r²SCAN gives tetragonal LaTa2Ru2 (I4/mmm) a Drude plasma energy ħΩ_p of 3.72 eV, a √⟨v_F²⟩ of 3.91 ×10⁵ m/s, a ρ·λ of 14.7 ×10⁻¹⁶ Ω m², a plasma frequency along the direction where it is lowest of 3.02 eV, a ħω_p (max) of 4.02 eV and a ρ0λ along the best axis of 13.1 ×10⁻¹⁶ Ω m².
r²SCAN predicts that monoclinic Ce2Mo2C3 (C2/m) has a Drude plasma energy ħΩ_p of 2.25 eV, a √⟨v_F²⟩ of 2.17 ×10⁵ m/s, a ρ·λ of 22.9 ×10⁻¹⁶ Ω m², a plasma frequency along the direction where it is lowest of 1.80 eV, a ħω_p (max) of 2.85 eV and a ρ0λ along the best axis of 16.8 ×10⁻¹⁶ Ω m².
r²SCAN predicts that hexagonal Mn2Cu3Sb4 (P63/mmc) has a Drude plasma energy ħΩ_p of 3.96 eV, a √⟨v_F²⟩ of 6.52 ×10⁵ m/s, a ρ·λ of 21.9 ×10⁻¹⁶ Ω m², a plasma frequency along the direction where it is lowest of 3.82 eV, a ħω_p (max) of 4.24 eV and a ρ0λ along the best axis of 18.3 ×10⁻¹⁶ Ω m².
r²SCAN predicts that monoclinic ordered ScHf0.75Zr0.25 (C2/m) has a Drude plasma energy ħΩ_p of 3.04 eV, a √⟨v_F²⟩ of 2.45 ×10⁵ m/s, a ρ·λ of 14.1 ×10⁻¹⁶ Ω m², a plasma frequency along the direction where it is lowest of 2.80 eV, a ħω_p (max) of 3.32 eV and a ρ0λ along the best axis of 12.3 ×10⁻¹⁶ Ω m².
r²SCAN gives Pa3As4 (I-43d) a Drude plasma energy ħΩ_p of 1.30 eV, a √⟨v_F²⟩ of 1.05 ×10⁵ m/s, a ρ·λ of 35.5 ×10⁻¹⁶ Ω m² and a degree of spin polarization of the current of 42 %.
r²SCAN gives monoclinic NiVSe2 (P21/m) a Drude plasma energy ħΩ_p of 1.69 eV, a √⟨v_F²⟩ of 1.77 ×10⁵ m/s, a ρ·λ of 35.4 ×10⁻¹⁶ Ω m², a plasma frequency along the direction where it is lowest of 1.06 eV, a ħω_p (max) of 2.17 eV and a ρ0λ along the best axis of 21.4 ×10⁻¹⁶ Ω m².
r²SCAN gives cubic PtZnBi (F-43m) a Drude plasma energy ħΩ_p of 6.27 eV, a √⟨v_F²⟩ of 10.1 ×10⁵ m/s and a ρ·λ of 12.9 ×10⁻¹⁶ Ω m².
r²SCAN predicts that SrScPt2Zn2 (P-3m1) has a Drude plasma energy ħΩ_p of 4.66 eV, a √⟨v_F²⟩ of 4.79 ×10⁵ m/s, a ρ·λ of 12.6 ×10⁻¹⁶ Ω m², a plasma frequency along the direction where it is lowest of 2.81 eV, a ħω_p (max) of 5.35 eV and a ρ0λ along the best axis of 10.0 ×10⁻¹⁶ Ω m².